DFT results

Q: What does SevenNet-0 (machine-learned potential) give for orthorhombic Br3CsCu2 (Cmcm)?
A: The enthalpy of formation is -0.9 eV/atom.